## gaseous SeCl(NEt2), name: chloro(diethylamido)selenium
ωB97M-V//ωB97X-D3(BJ) results
weight of Cl-centered 3p orbitals in the fragmented anion's excess-electron orbital: 96 %
√⟨r²⟩ for the orbital holding the added electron in the fragmented anion: 1.4 angstrom